First-principles data

| formula | symmetry | case | method | remark | result |
|---|---|---|---|---|---|
| F on O's site in amorphous In-Ga-Zn oxide (In:Ga:Zn = 3:1:1) | - | - | HSE06 (relaxed in HSE06) | a learned potential made the glass; not checked against measurements; some sites trap no further electrons; some of its traps are shallow in r2SCAN, and may ionise in a larger cell | standard deviation over sites of the transition level (+1/-1) 0.30 eV |
| beta-Ga<sub>2</sub>O<sub>3</sub> | C2/m, no. 12 | vacant O lattice site, threefold (two tetrahedral Ga neighbors) O site, charge +2, no free-carrier scattering, 1e20 defects/cm³ | PBEsol (partly with r2SCAN force constants) + T-matrix and Boltzmann transport | the same calculation in r2SCAN missed its lab check on dopants that give free carriers; the defect's scattering is probably a little low; the longest shear waves are probably too slow; a lower structure may have been missed; this charge state may not be the stable one | mean phonon-defect scattering rate (1 THz) 0.80 ns⁻¹ |